TiTaMo₄ (space group F-43m, no. 216) was studied in SevenNet-0 (machine-learned potential), where its ΔE_f equals -0.12 eV per atom.
Within r²SCAN, NbNi₂ (space group Fd-3m, no. 227) is found to have a compression modulus of 227 GPa.
Ni₅CuSb₂ (space group R-3m, no. 166) (R-3m ordered phase, 50% dissimilar pairs) was studied in r²SCAN, where its ΔE_f equals 0.05 eV per atom.
Within HLE16, Zn₅HgSe₃Te₃ (space group P3m1, no. 156) is found to have a median optical excitation energy of 5.140 eV.
HfMo₄N₄ (space group I4/m, no. 87) was studied in r²SCAN, where its theoretical band gap equals 0.00 eV.
Ti₅Te₄ (space group I4/m, no. 87) was studied in MVS, where its density of electronic states g(E) within roughly 0.2 eV on either side of the Fermi level equals 0.698 states/eV per atom.
CoNiAl12 (space group P-1) was studied in WC, where its theoretical band gap equals 0.00 eV.
CdAs₂ (space group I4₁22, no. 98) (biaxially strained by -1.6% in the (100) plane) was studied in HSE, where its theoretical band gap equals 0.94 eV. As measured, unstrained CdAs2 (I4122) has a band gap of 1.0 eV (approximate value, crystalline).
FePt₃Pd₁₂ (space group P4/mmm, no. 123) was studied in GGA-PBEsol, where its net magnetization equals 0.34 Bohr magnetons per atom.
Within PBEsol+D3(BJ), C₄H₁₂F₂CuN₂₀ (space group P4nc, no. 104) is found to have a maximum local spin moment of 0.614 Bohr magnetons.
Mn2RuGaN (space group P4/mmm) was studied in r2SCAN-L, where its density of electronic states g(E) within roughly 0.2 eV on either side of the Fermi level equals 0.708 states/eV per atom, its spin polarisation near the Fermi level equals -4.51 % and its maximum local spin moment equals 1.618 Bohr magnetons.
BiTiF₆ (space group R-3, no. 148) (-0.75% axial strain in the [0001] direction) was studied in r²SCAN, where its net magnetization equals 0.12 Bohr magnetons per atom.